Simulation summary

crystal & symmetry & system & functional & remark & result \\
\hline
La$_4$Au$_3$Cu & Pmm2, orthorhombic & - & PBEsol & - & density of states N(E) averaged over approximately E$_F$ ± 0.4 eV 0.885 states/eV per atom \\
Ti$_3$Pd$_5$ & Ibam, orthorhombic & neutral Ti-site vacancy (VTi) (next to 10 Pd and 2 Ti), supercell of 32 atoms & r²SCAN & - & density of states N(E) averaged over approximately E$_F$ ± 0.4 eV 0.728 states/eV per atom \\
TiSnS$_2$Se$_2$ & Cm, monoclinic & As-for-S substitution (AsS) (site 3 of 3), 1 out of 12 & r²SCAN+SOC & - & density of states N(E) averaged over approximately E$_F$ ± 0.4 eV 0.280 states/eV per atom \\
211 MAX phase Ti$_2$AlC & - & Si-for-Ti substitution (SiTi), 1 out of 16 & HSE06 & - & density of states N(E) averaged over approximately E$_F$ ± 0.4 eV 0.276 states/eV per atom \\
Ti6NbMoCo4 & I4/mmm & - & N12 & - & density of states N(E) averaged over approximately E$_F$ ± 0.4 eV 1.084 states/eV per atom \\
ordered ZrW$_{0.5}$Mo$_{0.5}$S$_4$ & Pmm2, orthorhombic & neutral interstitial F (F$_{\mathrm{i}}$), supercell of 24 atoms & r²SCAN+SOC & doubtful: the cell, or its vacuum, may be too small for this result & density of states N(E) averaged over approximately E$_F$ ± 0.4 eV 0.483 states/eV per atom \\
NbV$_2$C & Cmcm, orthorhombic & Mo-for-vanadium substitution (Mo$_{\mathrm{V}}$), 1 out of 12 & PBEsol & - & density of states N(E) averaged over approximately E$_F$ ± 0.4 eV 0.497 states/eV per atom \\
MoAlN$_2$ & P3m1, trigonal & C-for-N substitution (CN) (next to 3 Al and 1 Mo), 5.56% C-doped & MS-B86bl & doubtful: the cells may differ in a second way, such as a distortion that only some of them made, so their differences needn't come from the stated change & density of states N(E) averaged over approximately E$_F$ ± 0.4 eV 0.316 states/eV per atom \\
GaAl$_5$N$_3$As$_3$ & P1, triclinic & neutral Al-site vacancy (VAl) (next to 5 As), supercell of 24 atoms & r²SCAN & - & density of states N(E) averaged over approximately E$_F$ ± 0.4 eV 0.192 states/eV per atom \\
LiUN2 & I41/amd & Y substituting for U, 12.5% Y & PBEsol & - & density of states N(E) averaged over approximately E$_F$ ± 0.4 eV 0.851 states/eV per atom; spin polarization ratio near the Fermi energy 50.95 %; cell spin magnetic moment 4.998 μ_B; largest on-site spin moment 0.754 μ_B \\
L12 TaRh$_3$ & Pm$\bar{3}$m, cubic & Sb-for-Ta substitution (SbTa), 1 out of 8 & r²SCAN+SOC & - & density of states N(E) averaged over approximately E$_F$ ± 0.4 eV 0.587 states/eV per atom \\
Ca4Cu3Zn & Pmm2 & - & r²SCAN & - & density of states N(E) averaged over approximately E$_F$ ± 0.4 eV 0.581 states/eV per atom \\